First-principles data

| Formula | Space group | Case | Functional | Remark | Result |
|---|---|---|---|---|---|
| MgH₄C₄O₆ | I222 | - | r²SCAN | - | mean longitudinal polar phonon 63 meV |
| MnGe₂O₆ | P4₂/mnm | - | r²SCAN+U | - | rms displacement along one axis at 298 K (Mn) 0.047 Å; rms displacement along one axis at 298 K (Ge) 0.050 Å; rms displacement along one axis at 298 K (O) 0.063 Å |
| Cu₂Ga₂Te₃Se | C2 | - | HSE06+SOC | - | undoped carriers of each sign (600 K) 1.3e+14 per cm³; undoped carriers of each sign (900 K) 1.7e+16 per cm³ |
| ZrCuSiAs | P4/nmm | - | r²SCAN | - | volume 16.2 Å³ per atom |
| Al(OH)₃ | P2₁2₁2₁ | - | r²SCAN | - | electron Frohlich coupling 1.73; electron polaron binding 176 meV; electron polaron mass 0.60 m_e; mean longitudinal polar phonon 100 meV |
| AlMo₄S₈ | F4̄3m | - | r²SCAN and HSE06 | - | highest polar longitudinal frequency 469 cm-1 |
| LaAg₃Se₃ | R3̄ | holes | HSE06+SOC | - | Seebeck coefficient at 900 K (doping 1e+18 per cm³) 672 μV/K; Seebeck coefficient at 900 K (doping 1e+19 per cm³) 475 μV/K; Seebeck coefficient at 900 K (doping 1e+20 per cm³) 291 μV/K; Seebeck coefficient at 900 K (doping 1e+21 per cm³) 132 μV/K |
| KSb₂(PO₄)(SO₄)₂ | P1̄ | - | r²SCAN | - | static dielectric constant 14.3 |
| BaNiAtO₆ | C2 | at T = 300 K | r²SCAN+U | - | median free path (heat carriers) 24 nm; median speed (heat carriers) 2.3 km/s; median lifetime (heat carriers) 10 ps |
| Nb₂Se₉ | P1̄ | - | HSE06+SOC | - | undoped Seebeck coefficient (best conducting, 900 K) -823 μV/K; undoped Seebeck coefficient (second, 900 K) 75 μV/K; undoped Seebeck coefficient (third, 900 K) -122 μV/K |
| W₃MoSe₄S₄ | P3m1 | - | r²SCAN | signs depend on the cell's orientation | second-harmonic coefficient (d22) -4.85 pm/V; second-harmonic coefficient (d33) 1.15 pm/V; second-harmonic coefficient (d31) 0.43 pm/V |
| CsK(ClO₄)₂ | R3̄m | - | r²SCAN | - | isochoric specific heat at 298 K 0.551 J/(g K) |